When the O atom (of those within 4 Å) whose 1s level changes most at an O vacancy holding one H (charge +1) in amorphous In-Zn mixed oxide with a molar In-to-Zn ratio of 1:3 is calculated with LAK on r2SCAN geometries (remark: such values missed their lab check; a learned potential made the glass; some sites aren't minima in HSE06; some sites include a lasting rearrangement of the glass), the size of the quadrupole coupling C_Q of ¹⁷O (mean over the 4 sites where it's bonded to 4 Zn) is 2.51 MHz.

We ran r²SCAN on the O atom (of those within 4 Å) whose 1s level changes most at an O vacancy (charge +2) in amorphous In-Ga-Zn-O (In:Ga:Zn = 10:1:1) (remark: such values missed their lab check; a learned potential made the glass; some sites aren't minima in HSE06; some sites include a lasting rearrangement of the glass) and found that its size of the quadrupole coupling C_Q of ¹⁷O (mean over the 8 sites where it's bonded to 3 In and 1 Zn) is 2.49 MHz and its size of the quadrupole coupling C_Q of ¹⁷O (mean over the 10 sites where it's bonded to 4 In) is 2.39 MHz.

We ran r²SCAN on the O atom (of those within 4 Å) whose 1s level changes most at interstitial H (charge -1) in amorphous In-Ga-Zn-O (In:Ga:Zn = 1:1:4) (remark: such values missed their lab check; a learned potential made the glass; some sites include a lasting rearrangement of the glass; most sites probably have a lower form) and found that its size of the quadrupole coupling C_Q of ¹⁷O (mean over 24 sites) is 3.38 MHz, its size of the quadrupole coupling C_Q of ¹⁷O (lowest of 24 sites) is 0.94 MHz, its size of the quadrupole coupling C_Q of ¹⁷O (highest of 24 sites) is 4.90 MHz, its scatter (1σ) of the size of the quadrupole coupling C_Q of ¹⁷O (over 24 sites) is 1.09 MHz, its size of the quadrupole coupling C_Q of ¹⁷O (mean over the 3 sites where it's bonded to 1 Ga and 3 Zn) is 2.57 MHz and its size of the quadrupole coupling C_Q of ¹⁷O (mean over the 3 sites where it's bonded to 1 In, 1 Ga and 1 Zn) is 4.51 MHz.

When the O atom (of those within 4 Å) whose 1s level changes most at an O vacancy (charge 0) in amorphous In-Ga-Zn-O (In:Ga:Zn = 3:2:1) is calculated with HSE06 on r2SCAN geometries (remark: such values missed their lab check; a learned potential made the glass; some sites may ionize in a larger cell; some sites aren't minima in HSE06; some sites include a lasting rearrangement of the glass), the size of the quadrupole coupling C_Q of ¹⁷O (mean over the 7 sites where it's bonded to 1 In, 1 Ga and 1 Zn) is 5.05 MHz.

When the O atom (of those within 4 Å) whose 1s level changes most at an O vacancy holding two H (charge 0) in amorphous In-Ga-Zn oxide (In:Ga:Zn = 2:1:2) is calculated with r²SCAN (remark: such values missed their lab check; a learned potential made the glass; some sites include a lasting rearrangement of the glass), the size of the quadrupole coupling C_Q of ¹⁷O (mean over 7 sites) is 3.00 MHz, the size of the quadrupole coupling C_Q of ¹⁷O (lowest of 7 sites) is 2.23 MHz, the size of the quadrupole coupling C_Q of ¹⁷O (highest of 7 sites) is 3.69 MHz and the scatter (1σ) of the size of the quadrupole coupling C_Q of ¹⁷O (over 7 sites) is 0.51 MHz.

When the O atom (of those within 4 Å) whose 1s level changes most at an O vacancy (charge 0) in amorphous In-Ga-Zn-O (In:Ga:Zn = 3:1:1) is calculated with HSE06 on r2SCAN geometries (remark: such values missed their lab check; a learned potential made the glass; some sites may ionize in a larger cell; some sites aren't minima in HSE06; some sites include a lasting rearrangement of the glass), the size of the quadrupole coupling C_Q of ¹⁷O (mean over 31 sites) is 3.76 MHz, the size of the quadrupole coupling C_Q of ¹⁷O (lowest of 31 sites) is 1.17 MHz, the size of the quadrupole coupling C_Q of ¹⁷O (highest of 31 sites) is 6.80 MHz, the scatter (1σ) of the size of the quadrupole coupling C_Q of ¹⁷O (over 31 sites) is 1.61 MHz, the size of the quadrupole coupling C_Q of ¹⁷O (mean over the 3 sites where it's bonded to 2 In and 1 Ga) is 4.80 MHz and the size of the quadrupole coupling C_Q of ¹⁷O (mean over the 3 sites where it's bonded to 2 In, 1 Ga and 1 Zn) is 3.36 MHz.

We ran HSE06 on r2SCAN geometries on the O atom (of those within 4 Å) whose 1s level changes most at an O vacancy (charge +2) in amorphous In-Ga-Zn-O (In:Ga:Zn = 2:3:1) (remark: such values missed their lab check; a learned potential made the glass; some sites include a lasting rearrangement of the glass) and found that its size of the quadrupole coupling C_Q of ¹⁷O (mean over the 7 sites where it's bonded to 1 In and 2 Ga) is 5.13 MHz and its size of the quadrupole coupling C_Q of ¹⁷O (mean over the 4 sites where it's bonded to 1 In, 2 Ga and 1 Zn) is 2.80 MHz.

When the O atom (of those within 4 Å) whose 1s level changes most at an O vacancy holding two H (charge 0) in amorphous Ga-Zn oxide (Ga:Zn = 5:1) is calculated with r²SCAN (remark: such values missed their lab check; a learned potential made the glass; some sites include a lasting rearrangement of the glass), the size of the quadrupole coupling C_Q of ¹⁷O (mean over 8 sites) is 5.50 MHz, the size of the quadrupole coupling C_Q of ¹⁷O (lowest of 8 sites) is 3.99 MHz, the size of the quadrupole coupling C_Q of ¹⁷O (highest of 8 sites) is 7.15 MHz and the scatter (1σ) of the size of the quadrupole coupling C_Q of ¹⁷O (over 8 sites) is 0.90 MHz.